Calculated properties

Hf2Pd (space group I4/mmm), (110) surface, 11.5 Å film by MACE-MPA-0 (machine-learned potential) -> surface energy 1.65 J/m2
Hg2Zn2Se2TeS(11-20) surface (space group R3m, rhombohedral), 10.7 Å film by PET-OMAD-S (machine-learned potential) -> surface energy 0.18 J/m2
InGaNAs(11-20) surface (space group R3m, rhombohedral), 3.7 Å film by r²SCAN+D3(BJ) (remark: doubtful: it includes the strain energy of another functional's geometry) -> surface energy 0.13 J/m2
Fe4Ni(100) surface (space group C2/m, monoclinic), 11.6 Å film by DFT (PBE) -> surface energy 2.65 J/m2
Ag2F(11-20) surface (space group P-3m1, trigonal), 7.2 Å film by DFT (LDA) -> surface energy 1.01 J/m2
Ti2PtPdSi2 (space group Pmn21), (100) surface, 3.8 Å film by DFT (PBE) -> surface energy 1.98 J/m2
delafossite AgAlO2(11-20) surface (space group R-3m, rhombohedral), 5.8 Å film by DFT (PBEsol) (remark: doubtful: it includes the strain energy of another functional's geometry) -> surface energy 1.33 J/m2
CoCuAl(110) surface (space group F-43m, cubic), 5.8 Å film by MACE-MPA-0 (machine-learned potential) -> surface energy 1.22 J/m2